DFT results

r2SCAN on HSE06 geometries run on GaN, Pd on the Ga site, charge -1, spin 1, about Cs symmetry, nucleus: Ga with 4 N at 1.91 to 1.97 Å, 3.2 Å from the atom with the most spin, mean of 2 alike finished: nuclear quadrupole coupling constant (NQCC) of gallium-69 = -11.9 MHz, spin density integrated over the atom's Voronoi cell = 0.002 electrons